When Al6 Cu2 Mo3 Nb1 in No. 156 is calculated with PET-OMat-S (machine-learned potential), the formation energy from the elements is -0.22 eV atom⁻¹.
We ran PBEsol on a 2D sheet of F2 I2 O6 Sn1 and found that its electron affinity is 3.91 eV.
When a 2D sheet of Ge1 I2 La2 in No. 166 (1 layer) is calculated with rVV10, the cleavage energy is 0.28 J/m^2.
We ran PBEsol on Ba1 S3 Y2 in No. 164 and found that its cell volume per atom is 23.2 A^3/atom.
When the (110) surface of CdHgTe2 in I-42d (13.8 Å film) is calculated with r2SCAN, the VBM depth below vacuum is 5.28 eV.
When Hf4 Ir4 Mo1 W3 Zr4 in No. 215 is calculated with r2SCAN-L, the electronic density of states near the Fermi level (within about 0.4 eV) is 0.843 states/eV per atom and the alloy formation enthalpy from the F-43m parent compounds HfZrMoIr and HfZrWIr is 0.421 meV per atom.
We ran r2SCAN on NiPdZn10 in Imm2 and found that its compression modulus is 118 GPa.
We ran vdW-DF2 on the (010) surface of Cd3HgSe4 in Pmn21 (14.9 Å film) and found that its electron affinity is 5.28 eV.
We ran MACE-MPA-0 (machine-learned potential) on FeNiMn12Pd2 in Amm2 and found that its VRH shear modulus G is 66.58 GPa, its VRH-averaged elastic modulus E is 168.4 GPa, its maximum phonon frequency at Γ (simulation cell) is 290.7 cm-1, its alloy formation enthalpy from the Pmm2 parent compounds FeMn6Pd and NiMn6Pd is -3.093 meV per atom, its Poisson's ratio (Hill) is 0.265 and its polycrystalline longitudinal sound velocity is 4.922 km s⁻¹.
When a (101)-oriented surface of Mg5 Pt3 in No. 140 (7.0 Å film) is calculated with PBEsol, the work function φ is 3.71 eV.
When a neutral Sn-site vacancy (site 1 of 3) in Ag1 La2 Pt3 Sn4 in No. 115 (30-atom cell, from the pure elements) is calculated with HSE06 (remark: doubtful: it includes the strain energy of another functional's geometry), the defect formation energy is 2.33 eV.
We ran PBEsol on In2 Ir2 O7 in No. 227 and found that its cell volume per atom is 11.4 A^3/atom.